Calculated properties

formula, space group, case, theory, VBM depth below vacuum [eV]
Li₂SiO₃, #36, "(1 1 0) face, 14.0 Å thick film", PBEsol+D3(BJ), 5.71